compound & symmetry & system & method & remark & result \\
\hline
BeCd2Se2Te & P3m1 & - & DFT (r2SCAN) & - & elastic stiffness c13 36.07 GPa; elastic stiffness c33 104.7 GPa; elastic stiffness c44 16.56 GPa; Poisson's ratio from the Hill-averaged bulk and shear moduli 0.334; polycrystalline P-wave velocity 3.857 km/s; isotropic aggregate V$_S$ 1.928 km/s \\
monoclinic Lu$_6$Se$_5$ & C2/m, no. 12 & - & DFT (PBEsol) & - & average distance from the Lu site to its 5 nearest neighbors 2.770 Å \\
Lu2BiO2 & I4/mmm & - & SevenNet-0 (machine-learned potential) & - & B$_0$ 81 GPa \\
monoclinic GeHfN$_2$O & Cc, no. 9 & -0.5% biaxial strain in the (001) plane & mBJ & doubtful & electron effective mass 2.09 mₑ \\